Calculated properties

r²SCAN predicts that an O atom (bonded to 3 In and 1 Ga; 3.47 Å from the defect) at interstitial H (charge +1; as a hydroxyl; nearest metals Ga at 2.3 Å, In at 2.6 Å, Ga at 2.6 Å, Zn at 2.7 Å and Ga at 2.9 Å) in amorphous InGaZnO4 (a-InGaZnO4) (remark: not checked against measurements; a learned potential made the glass; without the cell's charged background, about 0.2 eV higher per unit of positive charge; with the core hole its sign may differ) has an O 1s binding energy shift in the initial-state approximation, relative to the O mean in the pristine film of -0.08 eV and a ΔEB(O 1s, initial state) with respect to the same site in the defect-free cell of 0.06 eV.